DFT results

1. amorphous HfO2 with 6.7 OH per nm², carrying the product of Ru(dmbd)(CO)3 → Ru(dmbd)(CO)2* + CO, reaction Ru(dmbd)(CO)2* + H2 → RuH(CO)2(dmbd·H)*, 1.19 nm² cell, gas at 10 Pa: transition-state theory on rev-vdW-DF2//r2SCAN+rVV10 (remark: not checked against measurements; one patch of a glass that a learned potential made; the precursor's own reaction is doubtful) log10 of the forward rate constant from the adsorbed state (s⁻¹) at 250 °C -3.6